First-principles data

CuCNSe (space group P63mc)
functional: PET-OMat-S (machine-learned potential)
formation energy from the elements: 0.20 eV/atom

InZn (space group Fd-3m)
functional: HSE06
remark: doubtful: it includes the strain energy of another functional's geometry
formation energy from the elements: 0.19 eV/atom

Sn2Cd3STe4 (space group R3m)
functional: r2SCAN
formation energy from the elements: -0.37 eV/atom

FeNiCu2 (space group P4mm)
functional: TM
remark: doubtful: it includes the strain energy of another functional's geometry
formation energy from the elements: 0.04 eV/atom

Hf4AuC2As (space group P-6m2)
functional: optB88-vdW
remark: doubtful: it includes the strain energy of another functional's geometry
formation energy from the elements: -0.97 eV/atom

NbSi (space group Pm-3m)
functional: WC
remark: doubtful: it includes the strain energy of another functional's geometry
formation energy from the elements: -0.25 eV/atom

Zr3NbV4Ge4 (space group I4mm)
functional: SOGGA
formation energy from the elements: -0.71 eV/atom

Cs2BaCl2Br2 (space group I4/mmm)
functional: mBEEF
formation energy from the elements: -2.42 eV/atom

LaCo4Al3 (space group R-3m)
functional: PET-OMat-S (machine-learned potential)
formation energy from the elements: -0.36 eV/atom

ordered Sn0.25Si0.375Ge0.375 (space group Pm)
functional: PBEsol
formation energy from the elements: 0.11 eV/atom

VTiSn2C4 (space group P3m1)
functional: HSE06
formation energy from the elements: 0.46 eV/atom

ordered PbGe3.5Si0.5 (space group Cm)
functional: LDA+SOC
remark: doubtful: it includes the strain energy of another functional's geometry
formation energy from the elements: 0.17 eV/atom